Ba4Pd3Cu in Pmm2, Au substituting for Pd (site 1 of 3), 1 in 12 by r²SCAN -> electronic density of states near the Fermi level (within about 0.4 eV) 0.486 states/eV per atom
intermetallic Ca2AuBi(110) in Fm-3m, 5.3 Å thick film by LAK -> E_vac − E_CBM 3.09 eV
MgZr6Sn in P-6m2 by r²SCAN -> bulk modulus B0 94 GPa
Co6Ga2Al4ZnIn in C2/m by r²SCAN -> crystal density 6.976 g/cm³, mean nearest-neighbour distance 2.437 Å, lattice constant a 8.004 Å, lattice parameter b 8.093 Å, c lattice constant 5.742 Å, angle between the a and c axes of the conventional cell 91.29 deg
indium gallium oxide (InGaO3) in Cmc2_1 by RPA@r2SCAN -> heat of formation -1.93 eV per atom
ordered Hf0.5Ti0.5Ni(010) in P2_1/m, 4.0 Å thick film by MS1 -> computed bandgap 0.00 eV
ReO3-type F3Sc, Cl_F, 1/24 substitution by HSE06 -> lattice constant a 4.021 Å, average distance from the dopant site to its 2 nearest neighbors 2.443 Å, volume change per atom -0.977 %
tantalum sulfide (TaS2) in R-3m, Mo_Ta, 1/8 substitution by GAM (remark: doubtful: it includes the strain energy of another functional's geometry) -> energy of substitution 1.22 eV
intermetallic NbV3Cr2Co2 in I4mm by r²SCAN (remark: doubtful) -> longitudinal wave speed cL in a polycrystal 5.711 km s⁻¹, shear sound speed (polycrystalline) 2.861 km s⁻¹, Debye temperature from elastic constants 407.7 K
intermetallic LaIrPtGa2 in Cmme, Cu_Pt, 1/6 substitution by r²SCAN -> energy of substitution 1.70 eV
hafnium chromium nitride (Hf4CrN4) in I4/m by r²SCAN -> electronic density of states near the Fermi level (within about 0.4 eV) 0.332 states/eV per atom, spin polarization near EF -1.62 %, maximum local spin moment 2.142 Bohr magnetons
lithium osmium fluoride (LiOsF6) in R-3, (10-10) facet, 4.6 Å thick film by HISS (remark: doubtful: it includes the strain energy of another functional's geometry) -> specific surface energy 0.17 J m-2
IrNiCu4 in P4/mmm, (110) surface, 9.2 Å film by HSE03 -> work function φ 4.89 eV
ordered HgS0.25Se0.5Te0.25 in I-42m, neutral Hg_Se, 32-site supercell by r2SCANh -> computed width of the largest electronic gap close to EF 0.354 eV
intermetallic HfZr2Cu in P4/mmm by PBEsol -> elastic stiffness c13 96.81 GPa, elastic stiffness c33 154.2 GPa, elastic stiffness c44 66.14 GPa, ν_VRH 0.315, longitudinal wave speed cL in a polycrystal 4.457 km s⁻¹, shear sound speed (polycrystalline) 2.318 km s⁻¹
TiNbCN in P4mm, neutral Nb vacancy (next to 1 C and 5 N), 32-atom cell, from the pure elements by PBEsol -> defect formation enthalpy ΔHf 2.99 eV